Simulation summary

At the GGA-PBEsol level, the (10-10) surface plane of ordered Ta0.5Nb0.5N (P-3m1, #164) (7.6 Å film) shows a mean density of states in a window of roughly ±0.2 eV centred on E_F of 0.480 states/eV per atom.
According to GGA-PBE, the (110) surface plane of CuPtHf2 (P4/mmm, #123) (4.7 Å film) has a mean density of states in a window of roughly ±0.2 eV centred on E_F of 1.330 states/eV per atom.
At the GGA-PBEsol level, NiPdSi2 (P2_1/m, #11) shows a mean density of states in a window of roughly ±0.2 eV centred on E_F of 0.334 states/eV per atom.
At the GGA-PBE level, a (001) film of CoRh (about 8 Å thick ({10-11} on the underlying hexagonal axes), with Ni for the outermost Co) shows a mean density of states in a window of roughly ±0.2 eV centred on E_F of 1.471 states/eV per atom, a spin polarisation in the vicinity of the Fermi level of -28.79 % and a maximum site-projected spin moment of 1.859 Bohr magnetons.
At the r²SCAN level, TaTiC (P3m1, #156) shows a mean density of states in a window of roughly ±0.2 eV centred on E_F of 0.904 states/eV per atom and an average v_F of 2.824 10⁵ m/s.
According to r²SCAN, the (100) surface plane of Cr2WNbN2 (P4/nmm, #129) (7.5 Å film) (remark: doubtful) has a mean density of states in a window of roughly ±0.2 eV centred on E_F of 0.730 states/eV per atom.
At the BLYP level, the (11-20) surface plane of CuTi (P-6m2, #187) (5.4 Å film) shows a mean density of states in a window of roughly ±0.2 eV centred on E_F of 1.333 states/eV per atom.
According to GGA-PBEsol, a (110) film of FeCo (about 10 Å thick) has a mean density of states in a window of roughly ±0.2 eV centred on E_F of 0.707 states/eV per atom, a spin polarisation in the vicinity of the Fermi level of -51.66 % and a maximum site-projected spin moment of 2.822 Bohr magnetons.
According to GGA-PBEsol, the (110) surface of Ta (Im-3m) (4.7 Å film) has a mean density of states in a window of roughly ±0.2 eV centred on E_F of 1.579 states/eV per atom.
At the GGA-PBE level, 6R-TaS2 shows a mean density of states in a window of roughly ±0.2 eV centred on E_F of 0.540 states/eV per atom.
According to GGA-PBE, the (110) surface plane of PbCdNa2 (F-43m, #216) (8.0 Å film) has a mean density of states in a window of roughly ±0.2 eV centred on E_F of 0.471 states/eV per atom.
At the GGA-PBEsol level, a (10-10) film of ZrN (about 8 Å thick) shows a mean density of states in a window of roughly ±0.2 eV centred on E_F of 0.388 states/eV per atom.